With r2SCAN+rVV10, we obtain for CsNbCl3 in #227 (remark: the magnetic order is undecided) a site magnetic moment (max.) of 1.84 Bohr magnetons, a μ0M of 0.00 T, an absolute spin polarisation at the Fermi level of 0.0 % and an energy of the lowest non-ferromagnetic order relative to the ferromagnetic state of -10 meV per magnetic atom.
Calculations on Ba2CoAs2 in C2/m with DFT (r2SCAN) yield a site magnetic moment (max.) of 2.08 Bohr magnetons, a μ0M of 0.00 T and an energy of the lowest non-ferromagnetic order relative to the ferromagnetic state of -48 meV per magnetic atom.
Calculations on Na2RuTaO6 in P21/c with DFT (r2SCAN) yield a site magnetic moment (max.) of 1.35 Bohr magnetons, a μ0M of 0.00 T and an energy of the lowest non-ferromagnetic order relative to the ferromagnetic state of -173.8 meV per magnetic atom.
Calculations on full-Heusler Rh2MnSi with DFT (r2SCAN) yield a site magnetic moment (max.) of 3.82 Bohr magnetons, a μ0M of 1.11 T, an absolute spin polarisation at the Fermi level of 85 % and an energy of the lowest non-ferromagnetic order relative to the ferromagnetic state of 32 meV per magnetic atom.